Within GGA-PBE, I3KSr (space group P4/mbm) is found to have an average electron effective mass of 0.35 m_e.
Measurements on unstrained TiO2 (anatase, I41/amd) find an electron mass of 1 m_e (approximate). Within GFN1-xTB (tight binding), anatase TiO2 (space group I41/amd) (+0.5% biaxial strain in the (110) plane) (remark: doubtful) is found to have an average electron effective mass of 1.05 m_e.
Li2TaNbO6 (space group R-3) (-1.2% uniaxial strain along [0001]) was studied in GGA-PBEsol, where its average electron effective mass equals 0.61 m_e.
Ca2PbSnO6 (space group I4/m) (at 6 GPa) was studied in AM05, where its average electron effective mass equals 0.22 m_e.
Within vdW-DF-C09, ordered AlAs0.75Sb0.25 (space group Amm2) is found to have an average electron effective mass of 0.15 m_e.
Within optB88-vdW, O3PbZr (space group Pm-3m) (at the lattice parameters of PbTiO3) is found to have an average electron effective mass of 0.26 m_e.
Within LAK, Ba2CsI2P (space group P-6m2) is found to have an average electron effective mass of 0.45 m_e.
Within GGA-PBE, Sr2PbTiO6 (space group P4/mmm) is found to have an average electron effective mass of 0.28 m_e.
ordered Ba0.5Ca0.5F2 (space group R-3m) ((11-20) plane strained biaxially by +0.75%) was studied in PBE+D3, where its average electron effective mass equals 0.51 m_e.
Zn4HfSiO8 (space group I-4) was studied in GGA-PBEsol, where its average electron effective mass equals 0.33 m_e.
ordered Hf0.5Zr0.25Ti0.25O2 (space group Pmm2) (under an applied pressure of 4.5 GPa) was studied in DFT-LDA, where its average electron effective mass equals 2.01 m_e.
Cs2Se (space group P6_3/mmc) (under an applied pressure of 0.5 GPa) was studied in GGA-PBE, where its average electron effective mass equals 0.27 m_e.
Lu4AlNbO10 (space group Cc) (-1.2% biaxial strain in the (100) plane) was studied in GGA-PBE (remark: doubtful), where its average electron effective mass equals 7.67 m_e.
Experimentally, CdS (P63mc) has an electron mass of 0.21 m_e (average weighted mass). wurtzite CdS was studied in GGA-PBEsol, where its average electron effective mass equals 0.11 m_e.
Ga2In2O8Si (space group C2/m) was studied in GGA-PBEsol, where its average electron effective mass equals 0.26 m_e.
Within GGA-PBEsol, ordered SnS1.25Se0.75 (space group Cm) ((001) plane strained biaxially by -1%) is found to have an average electron effective mass of 0.36 m_e.
Within GGA-PBE, Y2TaNbO8 (space group C222) (remark: doubtful) is found to have an average electron effective mass of 0.50 m_e.
Within GLLB-SC, a freestanding sheet of Sb2SnTe4 (biaxially strained in plane by +3%) is found to have an average electron effective mass of 0.11 m_e.
Measurements on unstrained CSi (phase not stated) find an electron mass of 0.6 m_e (mean value). Within GFN1-xTB (tight binding), 27R-CSi ((0001) plane strained biaxially by -2.4%) is found to have an average electron effective mass of 0.55 m_e.
Within GGA-PBEsol, Ca2NbO6Sc (space group Pmm2) (remark: doubtful) is found to have an average electron effective mass of 0.95 m_e.
chalcopyrite-type LiN2P (-1.5% (001) biaxial strain, out-of-plane dimension fixed) was studied in optB88-vdW, where its average electron effective mass equals 0.44 m_e.
Within GGA-PBEsol, ordered Hf0.25Zr0.5Ti0.25O2 (space group Pm) is found to have an average electron effective mass of 1.18 m_e.
Within GFN1-xTB (tight binding), C5Si4Ti (space group R3m) (under an applied pressure of 2 GPa) is found to have an average electron effective mass of 2.21 m_e.
Within GGA-PBEsol, smithsonite (CO3Zn) ((10-10) plane strained biaxially by -1.5%) is found to have an average electron effective mass of 0.68 m_e.